{"compound": "rhombohedral BaSrPdGa", "space_group": "R3m", "method": "N12-SX", "computed electronic band gap [eV]": 0.0}
{"compound": "hexagonal Mn (0001) surface", "space_group": "P63/mmc", "system": "4.0-Å-thick slab", "method": "PBEsol", "computed electronic band gap [eV]": 0.0, "observed": "bulk Mn (β, P4132): band gap = 0 eV (metallic, no gap)"}
{"compound": "hexagonal ScCuGe (10-10) surface", "space_group": "P-62m", "system": "16.7-Å-thick slab", "method": "HISS", "computed electronic band gap [eV]": 0.0}
{"compound": "hexagonal Ru3Ir", "space_group": "P63/mmc", "method": "HISS", "computed electronic band gap [eV]": 0.0}
{"compound": "Ti2CF2 MXene", "method": "PBEsol+DMFT", "computed electronic band gap [eV]": 0.0}
{"compound": "triclinic MgCdCoAs2O8", "space_group": "P1", "method": "HSEsol", "computed electronic band gap [eV]": 3.0}
{"compound": "cubic Mn3Ir (111) surface", "space_group": "Pm-3m", "system": "8.2-Å-thick slab", "method": "LDA", "computed electronic band gap [eV]": 0.0, "observed": "bulk Mn3Ir (L12 (AuCu3 type), Pm-3m): band gap = 0 eV (metallic, no gap)"}
{"compound": "hexagonal Ti4ZnGeC2 (11-20) surface", "space_group": "P-6m2", "system": "7.6-Å-thick slab", "method": "HSE06", "computed electronic band gap [eV]": 0.0}
{"compound": "orthorhombic TaAu5 (010) surface", "space_group": "Amm2", "system": "8.4-Å-thick slab", "method": "HSE06", "computed electronic band gap [eV]": 0.0}
{"compound": "tetragonal Pt2Pd10AsP", "space_group": "I4/mmm", "method": "PBEsol", "computed electronic band gap [eV]": 0.0}
{"compound": "monoclinic MgCdSe2 (010) surface", "space_group": "Cm", "system": "4.3-Å-thick slab", "method": "HSE06", "computed electronic band gap [eV]": 3.4}
{"compound": "rhombohedral Mg2Cd3S3Se2 (11-20) surface", "space_group": "R3m", "system": "8.3-Å-thick slab", "method": "HSE06", "computed electronic band gap [eV]": 2.8}
{"compound": "trigonal Fe3Co2Ni (11-20) surface", "space_group": "P3m1", "system": "6.1-Å-thick slab", "method": "HISS", "remark": "not the ground state", "computed electronic band gap [eV]": 0.0}
{"compound": "monoclinic RbKN4", "space_group": "C2/m", "method": "LDA", "computed electronic band gap [eV]": 0.0}
{"compound": "monoclinic Zr2Ta3Si4 (010) surface", "space_group": "P21/c", "system": "3.4-Å-thick slab", "method": "HSE06", "computed electronic band gap [eV]": 0.0}
{"compound": "cubic LaYInGa", "space_group": "F-43m", "method": "PBEsol", "computed electronic band gap [eV]": 0.0}
{"compound": "tetragonal SrAg3Ga (100) surface", "space_group": "I4mm", "system": "7.0-Å-thick slab", "method": "HISS", "computed electronic band gap [eV]": 0.0}
{"compound": "rhombohedral Au2Cu3", "space_group": "R-3m", "method": "HSE06", "computed electronic band gap [eV]": 0.0}
{"compound": "YPd2Sn", "space_group": "P63/mmc", "system": "(10-10) surface, 11.8 Å film", "method": "HISS", "computed electronic band gap [eV]": 0.0, "observed": "bulk YPd2Sn (phase not stated): band gap = 0 eV (a metal, no gap)"}
{"compound": "hexagonal YNbN2 (11-20) surface", "space_group": "P63/mmc", "system": "7.9-Å-thick slab", "method": "LDA", "computed electronic band gap [eV]": 0.0}
{"compound": "orthorhombic InCdBr3 (010) surface", "space_group": "Pnma", "system": "8.1-Å-thick slab", "method": "HISS", "computed electronic band gap [eV]": 4.1}
{"compound": "monoclinic YLuGe2O7", "space_group": "C2", "method": "HSE06", "computed electronic band gap [eV]": 5.7}
{"compound": "rhombohedral VFe4AlSi2 (11-20) surface", "space_group": "R-3m", "system": "5.9-Å-thick slab", "method": "r²SCAN", "computed electronic band gap [eV]": 0.0}
{"compound": "tetragonal RbMgSb (100) surface", "space_group": "P4/nmm", "system": "21.8-Å-thick slab", "method": "r2SCAN+D3(BJ)", "computed electronic band gap [eV]": 1.4}